Calculated properties

When HgBr<sub>2</sub> [P-3m1, #164] is calculated with r2SCAN+rVV10, the electron effective mass for density of states calculations is 0.26 m₀, the electron effective mass in the lightest direction is 0.27 m₀, the electron effective mass in the heaviest direction is 0.27 m₀, the energy separation to the next conduction band at the CBM is 3.63 eV, the density of states effective mass of holes m<sub>dh</sub> is 4.38 m₀ and the smallest principal effective mass of holes is 0.92 m₀.
We ran r2SCAN+rVV10 on NaNbN<sub>2</sub> [P6<sub>3</sub>/mmc, #194] and found that its electron effective mass for density of states calculations is 1.47 m₀, its electron effective mass in the lightest direction is 0.61 m₀, its electron effective mass in the heaviest direction is 0.86 m₀, its energy separation to the next conduction band at the CBM is 0.50 eV, its density of states effective mass of holes m<sub>dh</sub> is 3.35 m₀ and its smallest principal effective mass of holes is 0.57 m₀.
We ran r2SCAN+U+rVV10 on CdMn<sub>2</sub>Br<sub>6</sub> [P-31m, #162] and found that its electron effective mass for density of states calculations is 0.42 m₀, its minimum energy separation to the next conduction band for states near the CBM is 0.47 eV, its electron effective mass in the lightest direction is 0.41 m₀, its electron effective mass in the heaviest direction is 0.54 m₀, its energy separation to the next conduction band at the CBM is 0.59 eV and its density of states effective mass of holes m<sub>dh</sub> is 7.18 m₀.
When Rb2MnVBr6 [P21/c] is calculated with r2SCAN+U+rVV10, the electron effective mass for density of states calculations is 1.09 m₀, the minimum energy separation to the next conduction band for states near the CBM is 0.00 eV, the electron effective mass in the lightest direction is 0.81 m₀, the electron effective mass in the heaviest direction is 0.89 m₀, the energy separation to the next conduction band at the CBM is 0.00 eV and the density of states effective mass of holes m<sub>dh</sub> is 4.94 m₀.